First-principles data

r2SCAN run on diamond-cubic Ge, selenium substitutional finished: Bader charge of the Se atom (defect charge +2) = -0.56 e, Bader charge of the Se atom (defect charge +1) = -0.53 e, Bader charge of the Se atom (defect charge 0) = -0.49 e
r2SCAN run on cassiterite (SnO2), selenium replacing oxygen (remark: this charge state isn't settled) finished: Bader charge of the Se atom (defect charge +6) = 2.03 e, Bader charge of the Se atom (defect charge +4) = 1.08 e, Bader charge of the Se atom (defect charge +1) = -0.39 e, Bader charge of the Se atom (defect charge 0) = -0.73 e
r2SCAN run on cubic Y2O3 in Ia-3, selenium replacing oxygen finished: Bader charge of the Se atom (defect charge +6) = 1.92 e, Bader charge of the Se atom (defect charge +4) = 0.79 e, Bader charge of the Se atom (defect charge +2) = -0.33 e, Bader charge of the Se atom (defect charge 0) = -1.29 e
r2SCAN run on FeSi-type RuSi, selenium replacing silicon finished: Bader charge of the Se atom (defect charge +2) = -0.23 e